{"formula": "AlBr2Cl_ads → AlBr2_ads + Cl_ads on aluminum-terminated Al3Ta(110)", "xc": "harmonic transition-state theory on r2SCAN+rVV10//rev-vdW-DF2", "remark": "the same calculation in rev-vdW-DF2 missed its lab check on barriers; no saddle was found on the path", "log10 of the forward rate constant in s⁻¹ (200 °C)": 8.4, "log10 of the forward rate constant in s⁻¹ (300 °C)": 9.4, "log10 of the forward rate constant in s⁻¹ (400 °C)": 10.1, "log10 of the reaction probability per collision from the gas (300 °C)": 0.0}
{"formula": "reaction 3 IrCp(CO)2(g) + 5 SiH3CH3(g) → Ir3Si5(s) + 3 CpH(g) + 5/2 C2H4(g) + 6 CO(g) + 17/2 H2(g)", "xc": "ωB97M-V with measured sublimation enthalpies and rev-vdW-DF2's formation energy of the solid", "remark": "this method missed its lab check", "reaction enthalpy at 298 K [eV]": 1.11}